Calculated properties

Calculations on a neutral vacancy on the nickel sublattice (VNi) in NiNbTi [No. 46] (24-atom cell, from the pure elements) with PBEsol yield a formation energy E_f of 2.31 eV.